r2SCAN+rVV10 predicts that a surface Cu atom (bonded to 8 Cu, and to N of the adsorbate; 0.2 Å above the adsorbate-free surface's top heavy atom; one of 3 alike) beside the adsorbed product of the step Ti(NMe2)4 → Ti(NMe2)3* + NMe2* on bare (100)-oriented copper surface (surface coverage 0.99 nm⁻²) (remark: the product may have lower forms) has a minimum bond distance r$_{min}$(Cu–Cu) of 2.51 Å, a longest Cu–Cu bond length of 2.60 Å and an interatomic distance of the Cu-N bond (substrate to adsorbate) of 2.00 Å.